formula; symmetry; case; theory; remark; result
(001) tetragonal SnFe8 surface; I4/mmm; film 7.1 angstroms in thickness; DFT (LDA); -; "density of states N(E) averaged over approximately E_F ± 0.2 eV 1.153 states/eV per atom; spin polarization ratio near the Fermi energy -28.06 %; largest local spin magnetic moment μ_spin 2.580 μ_B"
Pb4Sn4Se3Te5; Cm; -; GAM; -; "calculated max. energy gap near E_F 0.381 eV; calculated energy of the lowest unoccupied state relative to the highest occupied state 0.381 eV"
WCo8; I4/mmm; (001) surface, 7.0 Å film; HSEsol; doubtful: it includes the strain energy of another functional's geometry; E_surf 2.33 J/m2
(100) orthorhombic AlBP2 surface; Pmn2_1; film 5.2 angstroms in thickness; DFT-HSE06; -; E_surf 0.88 J/m2
(10-10) hexagonal Fe3RuTa2 surface; P6_3/mmc; film 8.2 angstroms in thickness; HSE12; doubtful: it includes the strain energy of another functional's geometry; E_surf 2.46 J/m2
hexagonal Co5Si3; P6_3/mcm; Cu_{Co} defect (8-fold site), substituted fraction x = 1/20; DFT-r2SCAN; doubtful: the cells may be in different spin or electronic states, so their differences needn't come from the stated change; "density of states N(E) averaged over approximately E_F ± 0.4 eV 0.486 states/eV per atom; spin polarization ratio near the Fermi energy -40.12 %; net magnetic moment of the simulation cell (spin only) 17.66 μ_B; largest local spin magnetic moment μ_spin 1.280 μ_B"
tetragonal ThNCl; P4/nmm; -; DFT-PBEsol; -; ΔH_f -2.22 eV atom⁻¹
orthorhombic W3TaS6Se2; Pmm2; -; rev-vdW-DF2; -; density of states N(E) averaged over approximately E_F ± 0.4 eV 0.247 states/eV per atom
rhombohedral Ga2CuAu4Sr; R-3m; -; DFT-r2SCAN; -; "lattice parameter a 4.399 angstrom; c 28.03 angstrom; mass per unit volume 11.43 g/cm³; average nearest-neighbor distance 2.698 angstrom; closest atom–atom distance 2.597 angstrom"
Ti5ReMo2; Pmm2; -; BLYP; doubtful: it includes the strain energy of another functional's geometry; ΔH_f -0.12 eV atom⁻¹
orthorhombic Al5InP6; C222; neutral Vac_{P} defect (next to 3 Al and 1 In), 24 atoms/cell; DFT-HSE06; doubtful: the moment doesn't fit the electron count, so bands are partly filled on this k-mesh; "calculated max. energy gap near E_F 1.222 eV; calculated energy of the lowest unoccupied state relative to the highest occupied state 0.000 eV; net magnetic moment of the simulation cell (spin only) 0.751 μ_B; largest local spin magnetic moment μ_spin 0.055 μ_B"
USb; Fm-3m; (110) surface, 8.6 Å film; PBEsol+SOC; -; "density of states N(E) averaged over approximately E_F ± 0.2 eV 3.100 states/eV per atom; largest local spin magnetic moment μ_spin 2.312 μ_B; magnitude of the largest atomic orbital magnetic moment 3.395 μ_B"